KErP2S7 (space group P21/c) by DFT (r2SCAN) → strongest IR peak position 469 cm⁻¹, integrated intensity of the strongest infrared absorption band 442 km/mol, combined IR intensity of all vibrational modes 3102 km/mol, highest infrared-active longitudinal optical mode frequency 641 cm⁻¹